Calculated properties

compound	system	theory	remark	result
gaseous GeCl3Br	name: bromotrichlorogermane	G0W0@ωB97X-D3(BJ)//ωB97X-D3(BJ)	-	binding energy of occupied level 7 (counted from the highest, with levels of like energy grouped) 18.5 eV
gaseous Si(NH3)	name: amminesilicon	G0W0@ωB97X-D3(BJ)//ωB97X-D3(BJ)	not checked against measurements	binding energy of occupied level 7 (counted from the highest, with levels of like energy grouped) 29.8 eV
gaseous HfCl2(OtBu)	name: (tert-butoxo)dichlorohafnium	G0W0@ωB97X-D3(BJ)//ωB97X-D3(BJ)	not checked against measurements	binding energy of occupied level 7 (counted from the highest, with levels of like energy grouped) 13.2 eV; binding energy of occupied level 8 (counted from the highest, with levels of like energy grouped) 13.6 eV; binding energy of occupied level 9 (counted from the highest, with levels of like energy grouped) 13.9 eV; binding energy of occupied level 10 (counted from the highest, with levels of like energy grouped) 14.5 eV; binding energy of occupied level 11 (counted from the highest, with levels of like energy grouped) 15.9 eV; binding energy of occupied level 12 (counted from the highest, with levels of like energy grouped) 16.5 eV
gaseous AsO2Cl	name: chlorodioxoarsenic	G0W0@ωB97X-D3(BJ)//ωB97X-D3(BJ)	-	binding energy of occupied level 7 (counted from the highest, with levels of like energy grouped) 15.9 eV; binding energy of occupied level 8 (counted from the highest, with levels of like energy grouped) 19.4 eV
gaseous SiEt(OMe)2	name: ethyldimethoxosilicon	G0W0@ωB97X-D3(BJ)//ωB97X-D3(BJ)	not checked against measurements	binding energy of occupied level 7 (counted from the highest, with levels of like energy grouped) 12.4 eV; binding energy of occupied level 8 (counted from the highest, with levels of like energy grouped) 12.7 eV; binding energy of occupied level 9 (counted from the highest, with levels of like energy grouped) 12.8 eV; binding energy of occupied level 10 (counted from the highest, with levels of like energy grouped) 13.2 eV; binding energy of occupied level 11 (counted from the highest, with levels of like energy grouped) 14.6 eV; binding energy of occupied level 12 (counted from the highest, with levels of like energy grouped) 15.0 eV
gaseous Me2S2	name: dimethyl disulfide	G0W0@ωB97X-D3(BJ)//ωB97X-D3(BJ)	-	binding energy of occupied level 7 (counted from the highest, with levels of like energy grouped) 15.2 eV; binding energy of occupied level 8 (counted from the highest, with levels of like energy grouped) 15.6 eV; binding energy of occupied level 9 (counted from the highest, with levels of like energy grouped) 19.0 eV
gaseous ReBr	name: rhenium monobromide	G0W0@ωB97X-D3(BJ)//ωB97X-D3(BJ)	not checked against measurements; a ground state's spin is unsure	binding energy of occupied level 7 (counted from the highest, with levels of like energy grouped) 11.9 eV; binding energy of occupied level 8 (counted from the highest, with levels of like energy grouped) 12.8 eV; binding energy of occupied level 9 (counted from the highest, with levels of like energy grouped) 22.7 eV; binding energy of occupied level 10 (counted from the highest, with levels of like energy grouped) 23.3 eV
gaseous ZrH2Cl	name: chlorodihydridozirconium	G0W0@ωB97X-D3(BJ)//ωB97X-D3(BJ)	not checked against measurements; a structure keeps a stray imaginary mode	binding energy of occupied level 7 (counted from the highest, with levels of like energy grouped) 37.7 eV; binding energy of occupied level 8 (counted from the highest, with levels of like energy grouped) 38.4 eV